transition-state theory on rev-vdW-DF2//r2SCAN+rVV10 run on bare W(110), reaction C3H7O* + H2 → iPrOH + H* at a full inhibitor layer of isopropanol (bound by iPrOH → C3H7O* + ½ H2; 4.0 per nm²), 1.48 nm² cell, gas at 10 Pa (remark: r2SCAN+rVV10 missed its lab check on layers' densities and losses; a barrierless path may exist; a higher saddle may lie on the way; the loss may only thin the layer) finished: log10 of the net rate per site in s⁻¹ at 150 °C, ignoring competing reactions = -6.5, log10 of the net rate per site in s⁻¹ at 250 °C, ignoring competing reactions = -2.7, log10 of the net rate per site in s⁻¹ at 350 °C, ignoring competing reactions = -0.6, log10 of the net rate per site in s⁻¹ at 450 °C, ignoring competing reactions = 0.0
transition-state theory on ωB97M-V//r2SCAN+rVV10 run on α-cristobalite SiO2(101) surface with 4.9 Cl atoms per nm², reaction MoOCl4 → MoOCl4* (with its Mo=O added across a bond of the surface's Si, which opens), lateral cell area 1.63 nm², under 10 Pa of gas (remark: r2SCAN+rVV10 missed its lab check on sticking probabilities; with estimated vibrations) finished: log10 of the forward rate constant from the adsorbed state (s⁻¹) at 250 °C = -13.2
r2SCAN+rVV10 run on amorphous HfO2 with 6.7 OH/nm², tetrakis(dimethylamido)hafnium adsorbed on a full inhibitor layer of butyltrihydroxysilane (bound by Si(nBu)(OH)3 + OH* → SiC4H11O3* + H2O; 4.2 per nm²), lateral cell area: 1.19 nm² (remark: not checked against measurements; one patch of a glass that a learned potential made; the reference layer relaxed to a lower form) finished: molecular adsorption energy (negative if bound) = -0.75 eV
optB88-vdW//r2SCAN+rVV10 run on clean Ru(0001), reaction NiCp2 → C10H9Ni* + H* (by C-H scission; NiCp2 = bis(cyclopentadienyl)nickel) at a full inhibitor layer of aniline (bound by aniline → C6H6N* + ½ H2; 1.9 per nm²), lateral cell area: 1.57 nm² (remark: not checked against measurements; the top may be a constrained point on the way into the layer) finished: ETS − E(separated reactants) = -0.63 eV, inhibitor-induced shift in transition-state energy (inhibited minus uninhibited surface, each at its best site) = 2.60 eV
transition-state theory on r2SCAN+rVV10 run on bare TiN(100), reaction [C7H8N]* + MoCl5 → Cl* + [C7H8N]MoCl4* at a full inhibitor layer of p-toluidine (bound by toluidine → C7H8N* + ½ H2; 5.6 per nm²), less one molecule per cell,, 1.78 nm² cell, gas at 10 Pa (remark: not checked against measurements; each molecule is taken to wait as the bound ion; from a constrained structure, not a true saddle; the adsorbed precursor is ionized, so this holds only at about one per cell; the top may be a constrained point on the way into the layer; the top of the way in, as none of the reaction's own was located; with estimated vibrations) finished: Arrhenius parameter Ea for the rate constant from the adsorbed state at 400 °C = 1.93 eV, log10 of the first-order pre-exponential factor for reaction of the adsorbed species in s⁻¹ at 400 °C = 11.2, log10 of the forward rate constant from the adsorbed state (s⁻¹) at 400 °C = -3.3, log10 of forward reaction events per site per second at 400 °C, disregarding the reverse reaction = -6.1
r2SCAN+rVV10 run on bare Cu(110), reaction MoO2Cl2 → MoO2Cl* + Cl* at a full inhibitor layer of aniline (bound by aniline → C6H6N* + ½ H2; 3.7 per nm²), 1.08 nm² cell (remark: not checked against measurements; includes a rearrangement of the surface; the inhibitors move aside, over an unknown barrier) finished: reaction energy from the separated reactants to the adsorbed products = -2.14 eV